First-principles data

Q: What does r²SCAN+rVV10 give for a slab model of the orthorhombic Pca21 HfO<sub>2</sub> (011) surface (free-standing, 5 cation layers) (polar axis c, bare) (remark: not checked against measurements)?
A: The mean bond length of oxygen with 2 cation neighbours on the negatively polarised face is 2.00 Å, the mean atoms-in-molecules (AIM) charge per O atom bonded to 2 cations at the negative (P−) polar face is -1.24 e, the mean bond length of oxygen with 3 cation neighbours on the negatively polarised face is 2.11 Å and the mean atoms-in-molecules (AIM) charge per O atom bonded to 3 cations at the negative (P−) polar face is -1.31 e.

Task: estimate the r²SCAN+rVV10 result for a free-standing Hf<sub>0.5</sub>Zr<sub>0.5</sub>O<sub>2</sub> slab (parent phase: antipolar orthorhombic Pbca, orientation: (210), cation layers: 12) (indexed on a 10.0 × 5.2 × 5.1 Å cell, Hf and Zr in alternate planes, bare) (remark: not checked against measurements).
Answer: ⟨M–O⟩ bond length of 2-coordinated O at the lower-vacuum-level termination 2.00 Å, average net charge from Bader partitioning for oxygen bonded to 2 cations at the surface with the lower vacuum energy level -1.25 e, ⟨M–O⟩ bond length of 3-coordinated O at the lower-vacuum-level termination 2.11 Å and average net charge from Bader partitioning for oxygen bonded to 3 cations at the surface with the lower vacuum energy level -1.31 e

Task: estimate the r²SCAN+rVV10 result for a free-standing (111) film of 5 cation layers cut from polar orthorhombic (Pca21) ZrO2 (polar axis c, with 1 × (OH⁻ added on the positive face and H⁺ added on the negative face) per 46 Å² cell) (remark: not checked against measurements).
Answer: mean M–(μ_2-O) bond distance on the face with positive bound charge 2.03 Å, mean Bader charge q<sub>B</sub> of μ_2-O at the surface on the positive side of the polarization -1.28 e, mean M–(μ_3-O) bond distance on the face with positive bound charge 2.18 Å, mean Bader charge q<sub>B</sub> of μ_3-O at the surface on the positive side of the polarization -1.33 e, mean M–(μ_4-O) bond distance on the face with positive bound charge 2.20 Å and mean Bader charge q<sub>B</sub> of μ_4-O at the surface on the positive side of the polarization -1.35 e